Calculated properties

Q: What does DD-PBE0 on HSE06 geometries give for the Zr_Y-Al_Y complex in C-type yttrium sesquioxide (charge 0, spin 1/2, on the Y site with 6 O at a mean 2.28 Å and the Y site with 6 O at a mean 2.28 Å, about C1 symmetry, nucleus: Y with 6 O at 2.22 to 2.46 Å, 3.79 Å from the atom with the most spin)?
A: The net spin within the atom's Voronoi cell is 0.186 electrons.

Task: estimate the HSE06 on r²SCAN geometries result for a Ga atom (bonded to 4 O; 3.16 Å from the defect) at an O vacancy (charge 0; the missing O was bonded to 2 Ga and 1 Zn; nearest metals Ga at 1.6 Å, Ga at 1.6 Å, Zn at 2.3 Å, Ga at 2.9 Å and Ga at 3.2 Å) in amorphous Ga-Zn-O with Ga:Zn = 5:1 (remark: such values missed their lab check; a learned potential made the glass).
Answer: ⁷¹Ga quadrupolar coupling constant C_Q -11.5 MHz

Q: What does DLPNO-CCSD(T)/CBS//B3LYP-D4 plus ωB97M-V/SMD solvation give for the wet chemical oxidation of the Ge-Si bond in SiGe (cluster model GeH2F-SiH3) by aqueous H2O2 (pathway other than the lowest located, oxidation via two or more elementary steps, 3 additional waters treated explicitly, 1 molar etchant) (remark: this method missed its lab check; ωB97M-V's barriers for Ge and SiGe are far above those from measured etch rates)?
A: The ΔG‡(25 °C, largest rise from reactants or any earlier minimum) is 118.5 kJ mol⁻¹.

Task: estimate the LDA result for layered hexagonal (held flat) GaN with Sr on 4.17% of the cation sites and Hf on 4.17% of the cation sites (stress-free, one quasi-random Ga44Sr2Hf2N48 cell) (remark: not checked against measurements).
Answer: lattice constant a 3.336 angstrom and lattice parameter c 4.673 angstrom

Task: estimate the harmonic transition-state theory on RPBE//rev-vdW-DF2 result for the formation of 2 NH2* from N2H4* on Ir(211) at a precoverage of 1.8 CH2CHCH2 nm⁻² (surface cell area 1.09 nm²) (remark: any barrier to entering the layer is left out).
Answer: log10 of the unblocked reaction probability per gas-surface encounter at 300 °C (no blocking by the layer) -0.4

Q: What does HSE06 give for a Ga vacancy near the interface of amorphous SiO2 on amorphous InGaZnO4 (2.6 Å into the amorphous InGaZnO4 from interface 1) (remark: one site in one model; the glass itself may hold the carrier; includes a wider rearrangement of the stack; this method missed its lab check)?
A: The ε(-1/-3) − E_VBM, a-InGaZnO4 is 1.66 eV.

Q: What does PBEsol on HSE06 geometries give for C on O's site next to Ca on Ga's site in beta-Ga2O3 (space group C2/m) (charge 0, spin 1/2, on the O site with 3 Ga at a mean 1.91 Å and the Ga site with 6 O at a mean 2.00 Å, about C1 symmetry, nucleus: O with 3 Ga at 1.84 to 1.91 Å, 2.93 Å from the atom with the most spin)?
A: The a_iso(¹⁷O) is -22.6 MHz, the ¹⁷O anisotropic hfi parameter (A∥ − a)/2 is -4.69 MHz, the CQ(¹⁷O) is 6.51 MHz and the net spin within the atom's Voronoi cell is 0.030 electrons.

Q: What does optB86b-vdW on r²SCAN geometries give for Ir diffusion via vacancies in wolfram (space group Pm-3n) (substituting for W, as a complex with a vacant W site) (remark: not checked against measurements)?
A: The 3D migration barrier is 3.31 eV, the energy of the highest solute–vacancy exchange transition state above the lowest-energy solute–vacancy pair is 3.25 eV and the vacancy–solute binding energy, positive for attraction is 0.30 eV.

Q: What does r²SCAN with semicore states give for a Zn atom (bonded to 4 O at 1.93 to 2.05 Å) in amorphous In-Zn oxide (In:Zn = 1:5) (defect-free, quenched sample 3) (remark: such values missed their lab check; a learned potential made the glass)?
A: The nuclear quadrupole coupling constant C_Q of ⁶⁷Zn is -27.3 MHz.

Q: What does r²SCAN with semicore states give for a Ga atom (bonded to 4 O at 1.82 to 1.88 Å) (the higher in coupling of 2 such) in amorphous Ga-Zn oxide (Ga:Zn = 1:1) (defect-free, quenched sample 7) (remark: such values missed their lab check; a learned potential made the glass)?
A: The ⁷¹Ga quadrupolar coupling constant C_Q is 27.1 MHz.

Task: estimate the rev-vdW-DF2 result for AlH2(CH3) adsorbed on Al/Ru-terminated RuAl(110) (remark: this method missed its lab check; a bond is so stretched that an adsorbate may be little more than its pieces).
Answer: Ead (negative = bound) -3.94 eV and ΔEf (vs. Al(s), CH4(g), H2(g)) -2.36 eV

Task: estimate the r²SCAN+rVV10 result for the etch step Br2(g) → Br (on a further Ge and a further Ge) + Br (on a further H), with the surface's Ge-Ge and Ge-H parted, which frees HBr (the first reaction of Br2 near the Ge-Ge back bond of (*Ge)(*GeH)2GeH) on slab of Ge(110) whose top-layer atoms are each capped with one H (1.36 nm² surface cell) (remark: this method missed its lab check on barriers; another bond may react more easily).
Answer: Ea (from the adsorbed state) 0.70 eV, E(TS) − E(separated reactants) 0.33 eV and reverse barrier 0.79 eV

Q: What does LAK on r²SCAN geometries give for β-Ga2O3 (C2/m) with Ti on 1.67% of the Ga sites (6.3×10²⁰ cm⁻³) (periodic array of neutral dopants, site beside 6 O, at the undoped r2SCAN lattice, no spin-orbit coupling) (remark: the same calculation in HSE06 missed its lab check; dopant states pin the Fermi level, so the carrier count is an estimate)?
A: The rigid-band optical effective mass of the undoped host along the a axis at the same electron density is 0.293 m0, the m_opt,b of the pristine host under rigid-band electron doping to the same carrier concentration is 0.295 m0 and the rigid-band optical effective mass of the undoped host along c* at the same electron density is 0.285 m0.

Task: estimate the r²SCAN+rVV10 result for an unsupported (-111) nanosheet comprising 6 cationic layers of m-Hf0.5Zr0.5O2 (P21/c) (Hf and Zr in alternate planes, bare, doped with 1 La for Hf and 1 F for O per 44 Å² cell, dopants in the outermost cation layer) (remark: not checked against measurements).
Answer: La substitution energy, hexagonal La2O3 and HF consumed and monoclinic HfO2 and H2O produced -2.421 eV per La and E_vac offset change vs. undoped film (dopant-side face − far face) -0.91 eV

Q: What does optB86b-vdW give for a 6-layer stack of WS2 in AbA BcB CaC BcB CaC AbA stacking (sites lettered from the bottom, anions in capitals) (remark: not checked against measurements; this method probably binds layers somewhat too strongly)?
A: The areal binding energy per interlayer interface is 25.14 meV/Å².

Task: estimate the PBEsol on rescaled r²SCAN geometries result for a free-standing [100] nanowire (d = 0.59 nm) of gold dialuminide (space group Fm-3m) (9 atoms/cell, cell formula Al6Au3) (remark: not checked against measurements; partly reconstructed from the ideal cut; run without spin, though it may be magnetic).
Answer: E − E_bulk per atom at 0 K 1.101 eV per atom and excess energy per unit nominal surface area at 0 K 1.44 J m⁻²

Task: estimate the r²SCAN on r²SCAN+rVV10 geometries result for a surface O atom (bonded to H and Si, and to Co of the adsorbate; donating an H bond to O; 0.3 Å below the adsorbate-free surface's top heavy atom) beside the adsorbed product of the step Co(CO)3(NO) → Co(CO)2(NO)* + CO on OH-terminated α-cristobalite SiO2(101) bearing 4.9 single Si–OH groups per square nanometer (adsorbed at an areal density of 0.61/nm²) (remark: the product may have lower forms).
Answer: Bader effective charge of oxygen in the ground state -1.47 e and Bader charge of O with the core hole (hole charge included) -0.90 e

Task: estimate the HSE06+rVV10 on r²SCAN+rVV10 geometries result for one Ca atom on free-standing monolayer 1H-MoTe2 with one Te vacancy in the upper face (where it lands from above, in a periodic sheet of 62 atoms).
Answer: top filled electronic level, measured from the vacuum level on the side where the atom sits -4.91 eV and lowest unoccupied level relative to vacuum on the atom side -3.51 eV

Q: What does r2SCAN give for the V_Zn-N_O complex in indium gallium zinc oxide (space group P2/m) (ordered-cation cell, O site, neighbours 2 Ga + 2 Zn, d_avg = 2.03 Å, M = 0 μB (q = -1), M = 1 μB (q = -2), metastable at q = -1) (remark: one charge is never the lowest (negative U); a lower electronic state was found; such values missed their lab check)?
A: The E(q = -1, Req of q = -2) − E(q = -1, Req of q = -1) is 0.45 eV, the electron–phonon coupling strength (Huang–Rhys factor) in charge state -1, from the geometry of charge state -2 is 11, the energy of the effective phonon mode at charge -1, 1D configuration coordinate for the -1/-2 transition is 27 meV, the E(q = -2, Req of q = -1) − E(q = -2, Req of q = -2) is 0.53 eV, the electron–phonon coupling strength (Huang–Rhys factor) in charge state -2, from the geometry of charge state -1 is 13 and the energy of the effective phonon mode at charge -2, 1D configuration coordinate for the -1/-2 transition is 30 meV.

Q: What does HSE06 give for an Al vacancy near the interface of Si3N4 on the polar faces of Al0.25Ga0.75N (5.8 Å into the Al0.25Ga0.75N from interface 1, the metal face, (0001), of Al0.25Ga0.75N against Si3N4, at a site bonded to 4 N) (remark: one site in one model; this method missed its lab check)?
A: The vertical trap level above EV of Al0.25Ga0.75N, charge state -1 → -2 is 2.55 eV, the reorganization energy in the final charge state, q = -1 → -2 is 0.68 eV, the vertical trap level above EV of Al0.25Ga0.75N, charge state -2 → -1 is 1.24 eV, the reorganization energy in the final charge state, q = -2 → -1 is 0.64 eV and the mass-weighted displacement ΔQ between charge states -1 and -2 is 2.1 amu^½ Å.

Task: estimate the HSE06 at r²SCAN's lattice result for the N_i-N_i complex in wurtzite aluminium nitride (charge state -2, Cs symmetry).
Answer: nitrogen–nitrogen bond distance (shortest in the defect centre) 1.497 angstrom and 2nd-shortest N-N bond length at the defect 1.518 angstrom

Task: estimate the r2SCAN result for a Ga atom (neighbours O at 1.82, 1.85 and 1.86 Å; H at 1.56 Å; nearest metal Ga at 3.02 Å; 1.56 Å from the defect) at an O vacancy holding one H (charge +1; as H on metal; the missing O was bonded to 2 In and 2 Ga; nearest metals Ga at 1.9 Å, In at 2.3 Å, Ga at 2.4 Å, In at 2.5 Å and Ga at 3.4 Å) in amorphous In-Ga-O with In:Ga = 3:1 (remark: not checked against measurements; a learned potential made the glass; the structure isn't a minimum in HSE06; includes a lasting rearrangement of the glass; without the cell's charged background, about 0.2 eV higher per unit of positive charge; with the core hole its sign may differ).
Answer: initial-state Ga 1s core-level binding energy shift relative to the Ga average in the defect-free film 0.01 eV and initial-state Ga 1s core-level binding energy shift relative to the same atom in the defect-free structure 0.13 eV

Task: estimate the PBEsol on HSE06 geometries result for the V_O-Hf_Al complex in α-aluminum(III) oxide (charge 0, spin 1/2, about C1 symmetry, nucleus: Hf with 5 O at 2.02 to 2.34 Å, part of the defect and with the most spin).
Answer: net spin within the atom's Voronoi cell 0.492 electrons

Q: What does HSE06 give for N_B in c-boron nitride (charge +1, spin 1/2, about C3v symmetry, nucleus: N with 3 N at 1.46 Å, part of the defect, 2.03 Å from the atom with the most spin)?
A: The isotropic part of the nitrogen-14 hyperfine tensor is 129 MHz, the dipolar hyperfine coupling T of ¹⁴N (A∥ = A_iso + 2T) is 19.0 MHz, the ¹⁴N nuclear quadrupole coupling constant is -7.29 MHz, the EFG asymmetry (Vxx − Vyy)/Vzz is 0.00, the net spin within the atom's Voronoi cell is 0.305 electrons and the Ns↑ − Ns↓ in the atom's PAW sphere is 0.042 electrons.